Relaxed structures from a DFT study of interstitial Au in MgZn3Se4 (P-43m)

They can include metastable forms and reference structures, such as a clean host or a free molecule. Learned potentials proposed many of the starting structures, and made any amorphous part.

A periodic cell (AuMg6Se24Zn18, net moment 1 μB), relaxed in HSE06:
49
Lattice="-5.7376 -5.7376 5.7376 -5.7376 5.7376 5.7376 -5.7376 0 -11.4751" pbc="T T T"
Se -7.353 1.366 -7.174
Zn -8.631 -3.059 -5.854
Zn -8.571 3.034 -5.857
Mg -11.395 -0.024 -5.652
Mg -5.78 0.04 -5.701
Se -6.902 -1.92 -4.572
Se -10.192 1.864 -4.443
Se -10.029 -4.36 -4.285
Se -12.894 -1.545 -4.286
Se -4.314 1.377 -4.129
Zn -11.583 -3.066 -2.872
Au -8.615 -1.404 -2.872
Zn -8.593 1.006 -2.888
Zn -11.605 3.043 -2.829
Zn -2.9 -0.036 -2.732
Se -12.905 1.376 -1.592
Se -4.317 -1.544 -1.435
Se -10.037 4.332 -1.435
Se -7.034 1.851 -1.282
Se -10.306 -1.899 -1.155
Mg -5.815 -0.025 -0.065
Mg -11.441 0.047 -0.014
Zn -8.59 -3.056 0.129
Zn -8.65 3.029 0.13
Se -7.17 -1.542 1.448
Se -12.916 -1.41 1.45
Se -4.35 1.448 1.429
Se -1.584 -1.396 1.456
Se -9.86 1.363 1.458
Se -7.207 4.34 1.58
Zn -5.735 -2.929 2.877
Zn -11.351 -2.698 2.851
Zn -14.343 -0.027 2.877
Zn -8.447 -0.031 2.885
Zn -3.027 -0.023 2.866
Zn -11.363 2.669 2.893
Zn -5.74 2.855 2.878
Se -7.202 -4.292 4.306
Se -4.304 -1.535 4.305
Se -9.894 -1.398 4.301
Se -12.926 1.381 4.304
Se -7.128 1.441 4.324
Zn -8.604 2.831 5.735
Mg -5.755 5.677 5.726
Zn -8.607 -2.905 5.754
Mg -11.462 -0.062 5.766
Se -10.011 1.446 7.179
Zn -8.575 -0.035 8.48
Se -10.009 -1.391 9.906

A periodic cell (AuMg6Se24Zn18, charge +3), relaxed in HSE06 with forces of up to 0.17 eV/Å left:
49
Lattice="-5.7376 -5.7376 5.7376 -5.7376 5.7376 5.7376 -5.7376 0 -11.4751" pbc="T T T"
Se -7.243 1.444 -7.211
Zn -8.463 -2.532 -5.957
Zn -8.7 2.81 -5.826
Mg -5.75 0.05 -5.724
Se -10.504 -4.231 -4.292
Se -7.144 -1.478 -4.273
Se -9.982 1.44 -4.272
Se -13.006 4.193 -4.197
Zn -11.264 3.03 -3.029
Zn -8.534 0.003 -2.915
Zn -2.877 -0.041 -2.899
Zn -11.653 -2.646 -2.632
Zn -5.387 2.645 -2.588
Se -7.141 -4.257 -1.455
Se -9.886 -1.492 -1.506
Se -4.271 -1.46 -1.473
Se -12.948 1.372 -1.451
Se -7.197 1.503 -1.506
Se -10.006 4.242 -1.379
Zn -8.548 -2.876 0.026
Mg -11.198 0.023 -0.039
Mg -5.751 -0.015 -0.018
Zn -8.536 2.844 0.065
Au -14.238 0.649 0.611
Se -12.95 -1.405 1.287
Se -9.976 -4.275 1.425
Se -4.289 1.469 1.424
Se -7.183 -1.473 1.461
Se -9.927 1.469 1.506
Se -7.18 4.287 1.458
Zn -5.774 -2.903 2.849
Zn -2.927 0.034 2.814
Zn -5.769 2.827 2.816
Zn -8.53 -0.014 2.875
Zn -11.4 2.846 2.864
Zn -14.045 -0.29 3.217
Se -7.271 -4.254 4.225
Se -4.343 -1.416 4.22
Se -4.328 4.249 4.229
Se -9.947 -1.399 4.32
Se -7.192 1.478 4.272
Mg -5.977 5.59 5.601
Mg -5.769 0.03 5.747
Zn -8.637 2.835 5.686
Zn -8.602 -2.879 5.754
Mg -11.441 0.023 5.787
Se -7.214 -1.452 7.205
Se -9.992 1.496 7.224
Zn -8.687 -0.041 8.546

A periodic cell (AuMg6Se24Zn18, charge -3), relaxed in HSE06:
49
Lattice="-5.7376 -5.7376 5.7376 -5.7376 5.7376 5.7376 -5.7376 0 -11.4751" pbc="T T T"
Se -7.274 1.431 -7.379
Se -9.921 -1.526 -7.187
Mg -5.663 0.104 -5.933
Zn -8.703 2.655 -5.826
Mg -11.467 -5.721 -5.705
Zn -8.459 -3.037 -5.508
Se -7.199 -1.163 -4.399
Se -10.131 1.377 -4.302
Se -10.25 -4.148 -4.211
Zn -5.649 -2.705 -3.175
Zn -2.564 0.036 -2.995
Zn -11.592 -2.699 -2.86
Zn -5.591 2.65 -2.896
Zn -11.603 2.763 -2.893
Zn -8.659 0.03 -2.824
Se -3.991 -1.354 -1.674
Se -13.078 1.385 -1.56
Se -10.132 4.058 -1.468
Se -10.222 -1.241 -1.383
Se -7.109 1.348 -1.44
Se -6.702 -3.038 -0.963
Mg -5.832 -0.479 -0.155
Zn -8.441 2.896 -0.04
Zn -8.77 -2.544 0.101
Mg -11.774 0.187 0.337
Se -12.816 -1.988 1.273
Se -4.381 1.311 1.317
Se -9.827 -4.35 1.351
Se -9.802 1.509 1.422
Se -6.977 4.297 1.351
Se -7.277 -1.327 1.749
Au -13.234 1.277 2.226
Zn -5.674 -2.83 2.847
Zn -2.95 -0.056 2.767
Zn -5.691 2.805 2.794
Zn -8.651 0.119 3.055
Zn -13.576 -0.876 3.481
Se -7.123 -4.225 4.267
Se -10.069 -1.478 4.277
Se -7.142 1.527 4.344
Se -4.303 4.235 4.267
Mg -11.877 0.206 5.223
Zn -8.689 -2.929 5.699
Mg -5.765 -0.129 5.671
Zn -8.667 2.893 5.7
Se -10.15 1.436 7.047
Se -7.364 -1.431 7.142
Se -7.228 4.238 7.159
Zn -8.786 0.041 8.498

A periodic cell (AuMg6Se24Zn18, charge -2, net moment 1 μB), relaxed in HSE06 with forces of up to 0.14 eV/Å left:
49
Lattice="-5.7376 -5.7376 5.7376 -5.7376 5.7376 5.7376 -5.7376 0 -11.4751" pbc="T T T"
Zn -8.578 -0.02 -8.605
Se -7.247 1.47 -7.174
Mg -5.707 -0.017 -5.812
Zn -8.608 -2.915 -5.743
Mg -11.503 -0.011 -5.668
Zn -8.604 2.993 -5.743
Se -7.184 -1.432 -4.287
Se -4.122 1.299 -4.305
Se -9.962 1.473 -4.302
Se -10.297 -3.918 -4.162
Zn -11.253 3.114 -3.01
Zn -5.711 -2.84 -2.905
Zn -2.726 -0.092 -2.861
Zn -8.63 -0.019 -2.877
Zn -5.559 2.558 -2.78
Zn -11.696 -2.622 -2.729
Zn -14.502 0.13 -2.575
Se -12.649 1.822 -1.577
Se -9.819 4.462 -1.583
Se -7.145 -4.241 -1.499
Se -4.211 -1.496 -1.481
Se -10.042 -1.374 -1.378
Se -7.207 1.352 -1.401
Zn -8.622 -2.893 -0.052
Mg -17.059 0.062 -0.051
Zn -8.65 2.886 -0.101
Mg -5.735 -0.127 -0.002
Au -14.347 0.074 -0.003
Mg -11.632 0.059 0.043
Se -1.429 -1.375 1.372
Se -4.264 1.352 1.398
Se -10.02 1.479 1.429
Se -7.179 4.165 1.401
Se -7.259 -1.497 1.475
Se -12.631 -1.792 1.573
Zn -14.181 0.131 2.569
Zn -8.749 -0.092 2.848
Zn -5.914 2.554 2.775
Zn -5.759 -2.841 2.897
Se -4.585 3.942 4.165
Se -7.194 -4.258 4.296
Se -10.027 -1.572 4.331
Se -4.293 -1.427 4.281
Se -7.355 1.295 4.296
Mg -11.472 -0.013 5.735
Zn -8.556 -2.852 5.832
Zn -8.586 2.843 5.781
Se -10.063 1.496 7.229
Se -7.389 -1.275 7.311

A periodic cell (AuMg6Se24Zn18, charge +2, net moment 1 μB), relaxed in HSE06 with forces of up to 0.17 eV/Å left:
49
Lattice="-5.7376 -5.7376 5.7376 -5.7376 5.7376 5.7376 -5.7376 0 -11.4751" pbc="T T T"
Se -7.239 1.435 -7.209
Zn -8.466 -2.601 -5.946
Zn -8.657 2.82 -5.79
Mg -5.743 0.044 -5.717
Se -10.408 -4.215 -4.251
Se -7.169 -1.47 -4.276
Se -9.993 1.447 -4.279
Zn -11.329 2.985 -2.996
Zn -8.559 0.018 -2.902
Zn -2.884 -0.032 -2.885
Zn -5.521 2.768 -2.702
Zn -11.667 -2.646 -2.646
Se -7.153 -4.264 -1.452
Se -9.906 -1.483 -1.493
Se -4.281 -1.471 -1.48
Se -12.889 1.423 -1.536
Se -7.194 1.493 -1.494
Se -10.016 4.249 -1.405
Zn -8.557 -2.882 0.027
Mg -11.277 -0.01 -0.026
Mg -5.744 -0.007 -0.021
Zn -8.547 2.844 0.046
Au -14.081 0.607 0.628
Se -9.984 -4.267 1.448
Se -12.871 -1.534 1.398
Se -4.288 1.47 1.438
Se -7.19 -1.463 1.458
Se -9.954 1.463 1.486
Se -7.193 4.278 1.466
Zn -5.773 -2.896 2.847
Zn -2.91 0.019 2.815
Zn -11.424 2.847 2.849
Zn -5.752 2.847 2.842
Zn -8.552 -0.005 2.871
Zn -14.128 -0.226 3.156
Se -7.252 -4.264 4.231
Se -4.324 -1.438 4.233
Se -9.956 -1.418 4.31
Se -7.196 1.479 4.27
Se -4.29 4.258 4.254
Mg -5.906 5.637 5.637
Zn -8.605 -2.893 5.743
Mg -5.764 0.021 5.742
Zn -8.635 2.842 5.7
Mg -11.452 0.004 5.777
Se -7.228 -1.45 7.194
Se -10.012 1.491 7.212
Se -7.254 4.219 7.233
Zn -8.674 -0.02 8.548

A periodic cell (AuMg6Se24Zn18, charge +2, net moment 1 μB), relaxed in DD-RSH-CAM with forces of up to 0.19 eV/Å left:
49
Lattice="-5.7376 -5.7376 5.7376 -5.7376 5.7376 5.7376 -5.7376 0 -11.4751" pbc="T T T"
Se -7.232 1.417 -7.202
Zn -8.434 -2.597 -5.97
Zn -8.651 2.805 -5.781
Mg -5.739 0.045 -5.71
Se -10.415 -4.235 -4.253
Se -7.161 -1.466 -4.28
Se -10.001 1.438 -4.279
Zn -11.345 2.969 -2.983
Zn -8.558 0.015 -2.897
Zn -2.891 -0.029 -2.889
Zn -11.664 -2.657 -2.645
Se -9.912 -1.48 -1.484
Se -4.292 -1.457 -1.47
Se -12.866 1.415 -1.53
Se -7.19 1.49 -1.486
Se -7.147 -4.27 -1.449
Se -10.029 4.259 -1.399
Zn -8.555 -2.883 0.028
Mg -11.272 -0.01 -0.022
Mg -5.746 0.003 -0.019
Zn -8.551 2.847 0.047
Au -14.121 0.557 0.585
Se -9.995 -4.266 1.443
Se -12.849 -1.536 1.393
Se -7.182 -1.451 1.449
Se -4.296 1.471 1.434
Se -9.96 1.459 1.483
Se -7.185 4.295 1.458
Zn -5.773 -2.891 2.846
Zn -2.92 0.015 2.817
Zn -5.748 2.857 2.844
Zn -8.549 -0.003 2.875
Zn -11.423 2.849 2.853
Zn -11.279 -2.946 3.02
Zn -14.103 -0.251 3.163
Se -7.25 -4.266 4.233
Se -4.335 -1.435 4.248
Se -9.965 -1.404 4.317
Se -7.186 1.481 4.278
Se -4.284 4.274 4.272
Mg -5.925 5.632 5.628
Zn -8.608 -2.888 5.742
Mg -5.763 0.028 5.742
Zn -8.638 2.849 5.7
Mg -11.447 0.014 5.778
Se -7.213 -1.447 7.183
Se -10.014 1.49 7.209
Se -7.252 4.228 7.228
Zn -8.663 -0.018 8.54

A periodic cell (AuMg6Se24Zn18, charge +1), relaxed in DD-RSH-CAM with forces of up to 0.13 eV/Å left:
49
Lattice="-5.7376 -5.7376 5.7376 -5.7376 5.7376 5.7376 -5.7376 0 -11.4751" pbc="T T T"
Se -7.327 1.38 -7.182
Zn -8.619 -3 -5.867
Mg -5.692 0.109 -5.783
Zn -8.597 2.984 -5.83
Mg -11.464 -0.07 -5.723
Se -6.93 -1.717 -4.541
Se -10.145 1.661 -4.401
Se -10.012 -4.306 -4.268
Se -4.3 1.392 -4.155
Zn -11.613 -3.012 -2.873
Au -8.64 -1.634 -2.881
Zn -8.59 0.839 -2.868
Zn -11.569 2.987 -2.851
Zn -2.865 -0.042 -2.772
Se -12.914 1.391 -1.566
Se -7.204 -4.304 -1.45
Se -4.287 -1.517 -1.434
Se -10.022 4.286 -1.44
Se -7.059 1.659 -1.317
Se -10.303 -1.726 -1.174
Mg -5.744 -0.073 0.006
Zn -8.6 -2.998 0.139
Mg -11.523 0.11 0.065
Zn -8.614 2.979 0.107
Se -1.516 -1.413 1.438
Se -4.325 1.445 1.434
Se -12.928 -1.453 1.462
Se -7.184 -1.515 1.465
Se -9.894 1.389 1.465
Se -7.175 4.323 1.527
Zn -2.979 -0.039 2.844
Zn -5.741 -2.925 2.873
Zn -11.376 -2.748 2.871
Zn -14.343 -0.028 2.879
Zn -8.499 -0.032 2.908
Zn -11.353 2.735 2.891
Zn -5.735 2.848 2.876
Se -7.2 -4.29 4.3
Se -4.3 -1.517 4.286
Se -9.957 -1.407 4.317
Se -7.146 1.446 4.318
Zn -8.619 -2.906 5.74
Zn -8.594 2.831 5.745
Mg -5.743 5.731 5.734
Mg -11.471 -0.004 5.758
Se -7.188 -1.519 7.186
Se -10.012 1.45 7.188
Zn -8.61 -0.041 8.521
Se -10.037 -1.411 9.962

A periodic cell (AuMg6Se24Zn18, net moment 1 μB), relaxed in DD-RSH-CAM with forces of up to 0.11 eV/Å left:
49
Lattice="-5.7376 -5.7376 5.7376 -5.7376 5.7376 5.7376 -5.7376 0 -11.4751" pbc="T T T"
Zn -8.607 -0.007 -8.598
Se -7.227 1.464 -7.171
Mg -11.447 -5.702 -5.762
Zn -8.61 -2.866 -5.739
Mg -11.472 0.007 -5.735
Mg -5.738 0.004 -5.749
Zn -8.603 2.914 -5.74
Se -7.188 -1.459 -4.29
Se -9.985 1.466 -4.309
Se -10.144 -4.122 -4.159
Zn -11.365 3.003 -3.006
Zn -8.6 -0.005 -2.887
Zn -2.82 -0.039 -2.865
Zn -11.593 -2.72 -2.73
Zn -5.586 2.701 -2.733
Se -12.818 1.601 -1.578
Se -7.172 -4.254 -1.469
Se -4.256 -1.476 -1.473
Se -9.984 4.341 -1.499
Se -10.007 -1.401 -1.411
Se -7.198 1.396 -1.425
Zn -8.635 2.862 -0.059
Zn -8.609 -2.876 -0.011
Mg -5.735 -0.072 -0.001
Au -14.347 -0.03 0.016
Mg -11.504 0.031 0.027
Se -9.96 -4.339 1.449
Se -1.464 -1.408 1.407
Se -4.269 1.4 1.419
Se -7.221 4.254 1.394
Se -7.217 -1.477 1.465
Se -10.009 1.473 1.45
Se -12.761 -1.602 1.601
Zn -5.877 2.709 2.727
Zn -14.293 0.039 2.827
Zn -5.752 -2.859 2.876
Zn -8.649 -0.035 2.855
Zn -11.458 2.879 2.853
Se -4.441 4.149 4.133
Se -7.199 -4.268 4.277
Se -9.985 -1.483 4.335
Se -4.285 -1.457 4.281
Se -7.246 1.404 4.278
Mg -11.475 0.001 5.732
Zn -8.601 2.862 5.738
Zn -8.571 -2.875 5.786
Se -7.23 -1.391 7.226
Se -10.043 1.485 7.194
Zn -8.659 0.041 8.635
